With r2SCAN, we obtain for the recoil ejection of Cl from the surface of Si0.5Ge0.5(100)-(2×1) fully H-terminated on the dimers, with 3.3 Cl per nm² on former H sites (kick along the outward normal to the Cl atom, which has 1 Cl-Si bond to the surface and is outermost, 1.22 nm² cell at 0 K) (remark: on a coarse k-mesh that may miss the band edges) a calculated energy gap of the slab prior to the recoil event of 1.58 eV.